Simulation summary

When the surface step SiN(CH3)2* + H* → HN(CH3)2* + Si* over Ni/Si-terminated NiSi(111) is calculated with RPBE//rev-vdW-DF2 (remark: not checked against measurements), the reaction energy (each species adsorbed separately) is -0.13 eV. When an interstitial F atom (F_i) in IGZO (P2/m, monoclinic) (Ga and Zn ordered in rows, charge +2, spin 3/2, about Cs symmetry, nucleus: F with 1 Ga at 1.92 Å and 2 Zn at 1.99 to 2.00 Å, part of the defect, 4.45 Å from the atom with the most spin) is calculated with HSE06 hybrid DFT, the net spin on the atom (in its Voronoi cell) is 0.035 electrons, the net s spin on the atom (in its PAW sphere) is 0.001 electrons and the net p spin on the atom (in its PAW sphere) is 0.035 electrons. We ran transition-state theory on rev-vdW-DF2//r2SCAN+rVV10 on the reaction Si-H* + PCl3 → Si-Cl* + PHCl2 on Si0.5Ge0.5(100)(2×1) at 1 ML H coverage (one H on each dimer atom) (at a gas pressure of 10 Pa, in a 1.22 nm² simulation cell) (remark: this method missed its lab check on sticking probabilities; one random arrangement of the alloy; the saddle covers only part of the step; with estimated vibrations) and found that its log10 of the rate constant of the reaction from the adsorbed state in s⁻¹ (250 °C) is 0.9. We ran LDA on rescaled PBEsol geometries on the (3 -1 1) free surface of titanium mononitride (Fm-3m, cubic) (unreconstructed vicinal with (100) terraces, minimum-energy edge termination in PBEsol with chemical potentials halfway between their limits, least coordinated site 3-coordinate N, 0.5 extra N per repeat compared with bulk and terraces) (remark: not checked against measurements) and found that its work function is 4.8 eV.